Computed values

| Crystal | Case | Functional | Remark | Net s spin on the atom (in its PAW sphere) [electrons] | Net p spin on the atom (in its PAW sphere) [electrons] | Net d spin on the atom (in its PAW sphere) [electrons] |
|---|---|---|---|---|---|---|
| glassy InGaZnO4 | In atom (neighbours O at 2.12, 2.18, 2.21, 2.25, 2.33 and 2.48 Å; nearest metal Zn at 3.14 Å; 4.6 Å from the defect) at an O vacancy (charge +1; the missing O was bonded to 3 In and 1 Zn; nearest metals In at 2.1 Å, In at 2.3 Å, In at 2.4 Å, Zn at 2.4 Å and Zn at 3.0 Å) | r2SCAN meta-GGA | a learned potential made the glass; it may ionize in a larger cell; this form is never the stable one in HSE06 | 0.009 | 0.003 | 0.001 |